First-principles data

* SrPdF6 (R-3m), (11-20) surface, 10.9 Å film: r²SCAN γ_surf 0.26 J m-2
* Al2SiS (I-42d), (110) surface, 15.7 Å film: SCAN+rVV10 (remark: doubtful: it includes the strain energy of another functional's geometry) γ_surf 0.95 J m-2
* (010) orthorhombic TaNb2Mo3 surface (#38), 6.4 Å thick: r²SCAN γ_surf 3.30 J m-2
* (10-11) trigonal SrLa2 surface (#164), 15.5 Å thick: r²SCAN γ_surf 0.61 J m-2
* NaHgF3 (R3c), (11-20) surface, 8.8 Å film: PET-MAD-S 1.6 (machine-learned potential) γ_surf 0.33 J m-2
* GeSi6C (R3m), (11-20) surface, 5.5 Å film: MS-PBEl (remark: doubtful: it includes the strain energy of another functional's geometry) γ_surf 1.22 J m-2
* (010) monoclinic ScAgF4 surface (#14), 10.3 Å thick: GGA-PBEsol γ_surf 0.51 J m-2
* (110) tetragonal RuCo2Al3 surface (#123), 8.2 Å thick: MACE-MPA-0 (machine-learned potential) γ_surf 2.08 J m-2
* (10-10) hexagonal MgPdGa surface (#189), 8.5 Å thick: r²SCAN γ_surf 1.13 J m-2
* (100) monoclinic ScMo5 surface (#12), 9.6 Å thick: GGA-PBEsol γ_surf 3.35 J m-2
* (110) monoclinic BiO2 surface (#15), 15.4 Å thick: GGA-PBEsol γ_surf 0.93 J m-2
* (10-10) trigonal Cd6S2Se3Te surface (#157), 6.4 Å thick: r²SCAN γ_surf 0.38 J m-2
* (110) tetragonal In2GeSTe2 surface (#107), 8.9 Å thick: HSE (remark: doubtful: it includes the strain energy of another functional's geometry) γ_surf 0.11 J m-2
* (100) tetragonal HfNiGe2 surface (#129), 7.6 Å thick: SOGGA (remark: doubtful: it includes the strain energy of another functional's geometry) γ_surf 1.93 J m-2
* (100) orthorhombic SrAuIn surface (#62), 15.3 Å thick: MACE-MPA-0 (machine-learned potential) γ_surf 0.68 J m-2
* (001) tetragonal Sr4Ag surface (#87), 6.0 Å thick: GGA-PBEsol γ_surf 0.53 J m-2
* MoNi8 (I4/mmm), (100) surface, 11.2 Å film: HSE (remark: doubtful: it includes the strain energy of another functional's geometry) γ_surf 2.45 J m-2
* (100) tetragonal ordered GaP0.2As0.8 surface (#119), 6.0 Å thick: WC (remark: doubtful: it includes the strain energy of another functional's geometry) γ_surf 0.76 J m-2
* (100) orthorhombic InAu2Sb surface (#59), 4.3 Å thick: MACE-MPA-0 (machine-learned potential) γ_surf 0.43 J m-2
* (100) tetragonal Na3TaS4 surface (#121), 15.4 Å thick: r²SCAN γ_surf 0.41 J m-2
* In3Sn (Pm-3m), (111) surface, 10.8 Å film: GGA-PBEsol γ_surf 0.46 J m-2
* Zr2AgAl (I4/mmm), (100) surface, 4.3 Å film: EAM (force field) γ_surf 1.40 J m-2
* (110) tetragonal MnCo5 surface (#123), 6.9 Å thick: MEAM (force field) γ_surf 1.99 J m-2
* (101) tetragonal Hf5Te4 surface (#87), 7.0 Å thick: SOGGA (remark: doubtful: it includes the strain energy of another functional's geometry) γ_surf 1.33 J m-2
* (11-20) rhombohedral Cs3K2AuAs2 surface (#166), 11.9 Å thick: PET-MAD-S 1.6 (machine-learned potential) γ_surf 0.33 J m-2
* (100) orthorhombic CoSi surface (#62), 10.6 Å thick: MACE-MPA-0 (machine-learned potential) γ_surf 2.43 J m-2
* Ag3Cu2 (P4/nmm), (101) surface, 11.2 Å film: GGA-PBEsol γ_surf 1.35 J m-2
* (001) tetragonal Ra2GeO4 surface (#139), 6.7 Å thick: r²SCAN-L (remark: doubtful: it includes the strain energy of another functional's geometry) γ_surf 0.27 J m-2
* (0001) hexagonal Cu3Zn surface (#194), 8.4 Å thick: r²SCAN γ_surf 1.42 J m-2
* (11-20) trigonal CsSrSbBr6 surface (#149), 11.4 Å thick: LDA (remark: doubtful: it includes the strain energy of another functional's geometry) γ_surf 0.22 J m-2
* (001) tetragonal ZrNiGe surface (#129), 12.8 Å thick: PET-OMat-S (machine-learned potential) γ_surf 1.23 J m-2
* (101) tetragonal Y3Ru2Ni surface (#123), 9.6 Å thick: r²SCAN γ_surf 1.85 J m-2